{"compound": "hydroxylated m-HfO2(-111) with terminal and bridging OH coverages of 2.3 and 2.3 nm⁻²", "system": "N atom (bonded to 2 C and Si, and to Hf of the surface; one of 2 alike) of intact adsorbed SiH2(NEt2)2, at a coverage of 0.57/nm²", "method": "HSE06 ΔSCF on r2SCAN+rVV10 geometries", "remark": "its lab check passed, but had no case like this", "N 1s binding energy (referenced to the vacuum level of the adsorbate-free surface, calibrated to one measured line) [eV]": 402.90}